Calculated properties

formula & space group & system & theory & remark & result \\
\hline
CaLaIr$_4$P$_4$ & P4/mmm & - & r²SCAN & - & calculated band gap 0.0 eV \\
Pd4NiIn5 & P4/mmm & (101) surface, 12.6 Å film & HSE & - & calculated band gap 0.0 eV \\
In3PAs2 & Imm2 & (100) surface, 4.3 Å film & GGA-PBEsol & - & surface energy γ 0.5 J/m^2 \\
BaAu$_6$Ge & R-3m & - & GGA-PBEsol & - & lowest q = 0 optical phonon frequency ν$_{opt}$ (minus sign if imaginary) 38.94 cm^-1 \\
Ge$_7$Si$_5$ & Pm & - & HSE & - & calculated widest DOS gap near the Fermi level E$_F$ 1.092 eV; calculated energy of the lowest unoccupied state relative to the highest occupied state 1.092 eV \\
YLuCl5F & I4mm & - & r²SCAN & - & average volume per atom 32 A^3/atom \\
zincblende lithium chloride & - & lead substitutional on lithium ($\mathrm{Pb_{Li}}$), 1 out of 27 & AM05 & doubtful: it includes the strain energy of another functional's geometry & substitution energy 4.5 eV \\
Mg$_3$ZrPt$_2$ & Pmc2$_1$ & neutral carbon interstitial defect ($\mathrm{C_{i}}$), 24-atom simulation cell, with respect to the elemental phases & r2SCAN+SOC & doubtful: it includes the strain energy of another functional's geometry & formation energy E$_f$ 0.9 eV \\
BaSrSbI & R3m & - & MS1 & - & calculated lowest direct band-gap energy E$_{dir}$ 1.618 eV \\
Ta$_2$AlC MAX phase & - & iridium substitutional on tantalum ($\mathrm{Ir_{Ta}}$), 1 out of 16 & r2SCAN+rVV10 & - & DOS near E$_F$ (about ±0.4 eV) 0.338 states/eV per atom \\
PdAgS$_4$ & P2/c & - & MACE-MPA-0 (machine-learned potential) & doubtful: it relaxed to a cell whose proportions differ from the given one's by over 8% & enthalpy of formation -0.1 eV per atom \\
LuO$_2$ & C2/m & - & SCAN+rVV10 & doubtful & hole eff. mass (directional harmonic avg.) 2.082 m_e \\
MgMnVP$_2$O$_8$F$_2$ & P-1 & neutral oxygen vacancy ($\mathrm{Vac_{O}}$) (site 4 of 4), cell size N$_{atoms}$ = 30 & r²SCAN & - & net spin magnetic moment per cell 12 μB; maximum local spin moment 3.958 μB \\
CoOsF$_6$ & R-3 & - & CHGNet 0.3.0 (machine-learned potential) & without LO-TO splitting & maximum zone-center phonon frequency (no LO-TO splitting) 540 cm^-1 \\
ThAu$_2$Si$_2$(100) & I4/mmm & 6.5 Å slab & MS0 & - & DOS near E$_F$ (about ±0.2 eV) 0.522 states/eV per atom \\
Ir$_2$B$_3$ & P6$_3$/mmc & - & PET-OMat-S (machine-learned potential) & - & lowest q = 0 optical phonon frequency ν$_{opt}$ (minus sign if imaginary) 69.13 cm^-1 \\
La$_2$ScTe$_2$S$_2$(100) & I4/mmm & 4.8 Å slab & DFT-LDA & - & DOS near E$_F$ (about ±0.2 eV) 0.676 states/eV per atom \\
Cs$_2$TeCl$_4$Br$_2$(100) & I4/mmm & 11.3 Å slab & rSCAN & - & calculated band gap 2.8 eV \\
RhSn$_2$ & Fm-3m & bismuth substitutional on tin ($\mathrm{Bi_{Sn}}$), 1 out of 16 & GGA-PBEsol & doubtful & substitution energy 0.5 eV \\
HfZrVS$_6$ & R3 & neutral hafnium vacancy ($\mathrm{Vac_{Hf}}$), 36-atom simulation cell, with respect to the elemental phases & GGA-PBEsol & doubtful: it includes the strain energy of another functional's geometry & formation energy E$_f$ 6.5 eV \\
Zr$_2$Ti$_2$VC$_5$ & R-3m & neutral vanadium vacancy ($\mathrm{Vac_{V}}$), cell size N$_{atoms}$ = 40 & r²SCAN & - & DOS near E$_F$ (about ±0.4 eV) 0.261 states/eV per atom \\
Ta4VS8 & Cm & - & r²SCAN & - & maximum local spin moment 2.143 μB \\
BaCaPt$_3$Cu & R3m & - & r²SCAN & - & S-wave velocity of the polycrystalline material 1.838 km/s; Debye temperature from elastic constants 228.3 K \\
As$_4$O$_2$SeS$_3$ & Cm & - & SOGGA & doubtful: it includes the strain energy of another functional's geometry & enthalpy of formation -0.4 eV per atom \\